Computed values

bare (100)-oriented germanium surface with asymmetric dimers in a primitive (2×2) pattern, C atom (bonded to H and 2 O) of intact adsorbed HCOOH, coverage = 0.78/nm2
functional: HSE06 ΔSCF on r²SCAN+rVV10 geometries
remark: not checked against measurements; less sure, as electrons probably drifted into a level that the hole pulls down
C 1s BE relative to that of C coordinated to H and 2 O in HCOOH vapor: -2.31 eV

α-cristobalite SiO2(101) with 4.9 Q³ silanols/nm², C atom (in CH4GaO; bonded to 3 H and Ga) of the adsorbed product of the step O-GaMe2* + H2O → O-GaMe(OH)* + CH4 (earlier: GaMe3 binds at O-H and loses Me as CH4), coverage = 0.61/nm2
functional: PBEsol ΔSCF on r²SCAN+rVV10 geometries
remark: not checked against measurements; the product may have lower forms
C 1s XPS chemical shift vs. gas-phase Ga(CH3)3 (C bonded to 3 H and Ga): 0.40 eV

clean Ru(0001) surface, C atom (bonded to H, 2 C and Mo; one of 5 alike) of intact adsorbed Mo(C6H6)2, coverage = 0.99/nm2
functional: RPBE ΔSCF on r²SCAN+rVV10 geometries
remark: not checked against measurements; partly dissociated, with a bond stretched by over 18%; at best metastable, as a reacted form is lower
core-level C 1s binding-energy shift (relative to C bonded to H, 2 C and Mo in gaseous Mo(C6H6)2, after adding the adsorbate-free surface's work function): -0.45 eV

hydroxylated m-HfO2(-111) slab with 2.3 singly coordinated and 2.3 bridge-bonded OH groups per nm² of surface, C atom (bonded to 3 H and Si; one of 3 alike) of intact adsorbed SiMe3(OMe), coverage = 0.76/nm2
functional: PBEsol ΔSCF on r²SCAN+rVV10 geometries
remark: not checked against measurements; at best metastable, as a reacted form is lower
core-level C 1s binding-energy shift (relative to C bonded to 3 H and Si in gaseous SiMe3(OMe)): -0.01 eV